Simulation summary

| Crystal | System | Theory | Remark | Stable charge with the Fermi level at the VBM of Al0.25Ga0.75N [e] | Stable charge with the Fermi level at the CBM of Al0.25Ga0.75N [e] |
|---|---|---|---|---|---|
| an O vacancy near the interface of Al2O3 on Al0.25Ga0.75N(0001) | 0.8 Å into the amorphous Al2O3 from interface 1, the Ga face, (0001), of Al0.25Ga0.75N against Al2O3, at a site bonded to 2 Al + 1 Ga | TASK | one site in one model; shallow levels aren't counted; a nearby site is lower; a lower state of another sort isn't counted; a lower structure may be missing | 2 | 0.00 |